Q: What does r2SCAN give for CuSbF6 in R-3?
A: The D(EF) with spin-orbit interaction is 0.19 per eV per atom.

Task: estimate the r2SCAN+rVV10 result for Cs3Ce2ThTe6 in C2/m.
Answer: D(EF) with spin-orbit interaction 0.78 per eV per atom

Task: estimate the r2SCAN result for Ba2Pd3ZnSn4 in P-4m2.
Answer: D(EF) with spin-orbit interaction 0.47 per eV per atom

Task: estimate the r2SCAN result for NiPtAg2 in P4mm.
Answer: D(EF) with spin-orbit interaction 0.69 per eV per atom